Computed values

| crystal | theory | relative energy vs. the wurtzite polymorph [meV atom⁻¹] |
|---|---|---|
| zinc-blende ZnS | r²SCAN | -2.54 |